Simulation summary

We ran r²SCAN on CaPd2AsP3 in Imm2 (remark: doubtful: the cell and its end members may not have kept one structure) and found that its ΔE_mix vs. I4/mmm CaPd2P4 and I4/mmm CaPd2As4 is 16.87 meV per atom.